Computed values

## reaction Co(EtCp)2(g) + 2 SiH2Cl2(g) → CoSi2(s) + 2 cyclo[C(CHCH3)CHCHCHCH](g) + H2(g) + 4 HCl(g)
optB88-vdW//rev-vdW-DF2 results
remark: this method missed its lab check, putting depositions too far uphill
electronic energy of reaction: 3.76 eV
thermodynamic driving force as ΔG of reaction at 200 °C, each gas at 1 bar: 0.85 eV
thermodynamic driving force as ΔG of reaction at 300 °C, each gas at 1 bar: 0.32 eV
thermodynamic driving force as ΔG of reaction at 400 °C, each gas at 1 bar: -0.21 eV

## reaction MoOCl4(g) + 4/3 (CH3)2NNH2(g) → Mo(s) + 4/3 CH3NCH2(g) + 2/3 N2(g) + 1/2 O2(g) + 4 HCl(g)
r2SCAN+rVV10//rev-vdW-DF2 results
remark: this method missed its lab check, putting depositions too far uphill
electronic energy of reaction: 4.15 eV
thermodynamic driving force as ΔG of reaction at 200 °C, each gas at 1 bar: 0.76 eV
thermodynamic driving force as ΔG of reaction at 300 °C, each gas at 1 bar: 0.16 eV
thermodynamic driving force as ΔG of reaction at 400 °C, each gas at 1 bar: -0.43 eV

## the reaction Ru(C2H5)Cp(CO)2(g) + 2 CH3CH(CH3)OH(g) → Ru(s) + 2 CH3C(CH2)OH(g) + 7/2 C2H4(g) + 2 CO(g)
r2SCAN+rVV10//rev-vdW-DF2 results
remark: this method missed its lab check, putting depositions too far uphill
electronic energy of reaction: 5.46 eV
thermodynamic driving force as ΔG of reaction at 200 °C, each gas at 1 bar: 1.65 eV
thermodynamic driving force as ΔG of reaction at 300 °C, each gas at 1 bar: 0.94 eV
thermodynamic driving force as ΔG of reaction at 400 °C, each gas at 1 bar: 0.24 eV

## Rh deposition reaction Rh(CH2CHCH2)3(g) + 15/2 HCHO(g) → Rh(s) + 9/2 C2H4(g) + 15/2 CO(g) + 6 H2(g)
RPBE//rev-vdW-DF2 results
remark: this method missed its lab check, putting depositions too far uphill
electronic energy of reaction: 2.04 eV
thermodynamic driving force as ΔG of reaction at 200 °C, each gas at 1 bar: -5.45 eV
thermodynamic driving force as ΔG of reaction at 300 °C, each gas at 1 bar: -6.75 eV
thermodynamic driving force as ΔG of reaction at 400 °C, each gas at 1 bar: -8.06 eV

## reaction Ir(acac)3(g) + 9/2 CH3CH(CH3)OH(g) → Ir(s) + 9/2 CH3C(CH3)O(g) + 6 CH3CHO(g) + 3/2 C2H4(g), acac: acetylacetonate
RPBE//rev-vdW-DF2 results
remark: this method missed its lab check, putting depositions too far uphill
electronic energy of reaction: 2.30 eV
thermodynamic driving force as ΔG of reaction at 200 °C, each gas at 1 bar: -4.45 eV
thermodynamic driving force as ΔG of reaction at 300 °C, each gas at 1 bar: -5.68 eV
thermodynamic driving force as ΔG of reaction at 400 °C, each gas at 1 bar: -6.90 eV

## reaction MoO2Cl2(g) + 3 SiH3CH3(g) → MoSi2(s) + SiCl2(g) + 2 CO(g) + 15/2 H2(g) + CH3(g)
rev-vdW-DF2 results
remark: this method missed its lab check, putting depositions too far uphill
electronic energy of reaction: 5.73 eV
thermodynamic driving force as ΔG of reaction at 200 °C, each gas at 1 bar: 0.53 eV
thermodynamic driving force as ΔG of reaction at 300 °C, each gas at 1 bar: -0.36 eV
thermodynamic driving force as ΔG of reaction at 400 °C, each gas at 1 bar: -1.26 eV

## the reaction NbI5(g) + 13/4 SiH2Cl2(g) → NbSi2(s) + 5/4 SiI4(g) + 13/2 HCl(g)
r2SCAN+rVV10//rev-vdW-DF2 results
remark: this method missed its lab check, putting depositions too far uphill
electronic energy of reaction: 3.44 eV
thermodynamic driving force as ΔG of reaction at 200 °C, each gas at 1 bar: 1.41 eV
thermodynamic driving force as ΔG of reaction at 300 °C, each gas at 1 bar: 1.01 eV
thermodynamic driving force as ΔG of reaction at 400 °C, each gas at 1 bar: 0.61 eV

## reaction NiCp(NO)(g) + 2 SiH4(g) → NiSi2(s) + 1/3 CpH(g) + 2/3 C2H2(g) + HCN(g) + CO(g) + 13/3 H2(g)
RPBE//rev-vdW-DF2 results
remark: this method missed its lab check, putting depositions too far uphill
electronic energy of reaction: 0.56 eV
thermodynamic driving force as ΔG of reaction at 200 °C, each gas at 1 bar: -2.52 eV
thermodynamic driving force as ΔG of reaction at 300 °C, each gas at 1 bar: -3.09 eV
thermodynamic driving force as ΔG of reaction at 400 °C, each gas at 1 bar: -3.66 eV